Computed values

We ran r2SCAN meta-GGA on tetragonal TlAgMgCdSe4 [I-4, #82] and found that its D_calc is 5.60 g cm⁻³, its energy relative to the most stable decomposition products is 16 meV/atom and its energy of cohesion is 2.90 eV atom⁻¹.

When Ba3OSe2 [P4/nmm] is calculated with HSE06 hybrid DFT, the net spin moment is 0.00 μB/atom.

We ran r2SCAN+rVV10 on tetragonal yttrium scandium rhodium telluride YScRh2Te2 [P-4m2, #115] and found that its D_calc is 7.64 g cm⁻³, its energy relative to the most stable decomposition products is 15 meV/atom and its energy of cohesion is 5.41 eV atom⁻¹.

When monoclinic Hf10AuC8S3 [C2/m, #12] is calculated with r2SCAN meta-GGA, the D_calc is 11.11 g cm⁻³, the energy of cohesion is 7.38 eV atom⁻¹ and the electronic DOS g(EF) is 0.116 per eV per atom.

We ran r2SCAN+U on orthorhombic manganese oxide Mn5O8 [Pmn21, #31] and found that its theoretical band gap Eg is 0.88 eV.

When CoN2 [Pnnm] is calculated with r2SCAN meta-GGA, the ΔEf is 0.10 eV atom⁻¹.

We ran r2SCAN meta-GGA on L12 Fe3Ga and found that its ΔEf is -0.13 eV atom⁻¹.

When the (221) surface of SrRh [Pm-3m] is calculated with r2SCAN meta-GGA, the work function is 2.42 eV.

We ran r2SCAN meta-GGA on trigonal calcium mercury cadmium oxide Ca2Hg3CdO6 [P-3m1, #164] and found that its volume per atom is 17.0 Å³/atom.

When monoclinic copper gallium sulfide Cu2GaS3 [Cc, #9] is calculated with r2SCAN meta-GGA, the D_calc is 4.45 g cm⁻³, the energy relative to the most stable decomposition products is 12 meV/atom, the energy of cohesion is 3.82 eV atom⁻¹ and the electronic DOS g(EF) is 0.58 per eV per atom.

When the (111) surface of TaIr7 [P4/mmm] is calculated with r2SCAN meta-GGA, the E_surf is 2.85 J/m^2.

When orthorhombic tetraarsenic trisulfide (As4S3) [Pnma, #62] is calculated with HSE06+D3, the theoretical band gap Eg is 2.50 eV.

We ran HSE06 hybrid DFT on orthorhombic calcium magnesium tin sulfide CaMgSnS4 [Pmc21, #26] and found that its theoretical band gap Eg is 1.97 eV.

We ran HSE06+D3 on orthorhombic LiMg2Cd2AlTe6 [C222, #21] and found that its theoretical band gap Eg is 2.70 eV.

When monoclinic scandium aluminum nitride Sc6Al4N3 [C2/m, #12] is calculated with r2SCAN meta-GGA, the net spin moment is 0.00 μB/atom.

When trigonal lead technetium oxide PbTcO3 [P31c, #159] is calculated with r2SCAN meta-GGA, the incompressibility is 84 GPa.